Formula, Case, Theory, Remark, Quadrupole coupling C_Q of ¹⁷O [MHz]
"a-InGaZnO4 (low density, 4.75 g/cc)", "O atom (bonded to 1 In and 2 Zn; to 2 In and 2 Zn without the defect; 2.21 Å from the defect) at interstitial H (charge -1; as a hydroxyl; nearest metals In at 2.5 Å, Zn at 2.6 Å, In at 2.8 Å, Zn at 2.8 Å and Zn at 2.8 Å)", HSE06 on r2SCAN geometries, "such values missed their lab check; a learned potential made the glass; metals trap two of the electrons, and in HSE06 such forms are almost never as stable as charge +1; includes a lasting rearrangement of the glass", -3.77